{"compound": "(110) α-tungsten monoboride surface", "space_group": "I4_1/amd, tetragonal", "system": "d_slab = 5.6 Å", "method": "DFT (PBE)", "density of states within about 0.4 eV of the Fermi level [states/eV per atom]": 0.456}
{"compound": "β-Ga2O3", "space_group": "C2/m", "experiment": "smallest direct gap = 4.9 eV (β, ARPES)", "method": "PBE+D3", "calculated smallest direct gap [eV]": 2.001}
{"compound": "PtCoO2", "space_group": "R-3m", "system": "(11-20) surface, 7.0 Å film", "method": "DFT (PBEsol)", "density of states within about 0.2 eV of the Fermi level [states/eV per atom]": 0.549, "spin polarisation near the Fermi level [%]": -32.95, "largest spin moment on one atom [μB]": 1.451}
{"compound": "In3P2As", "space_group": "Imm2", "system": "(100) surface, 6.3 Å film", "method": "PBE0", "calculated band gap [eV]": 1.90}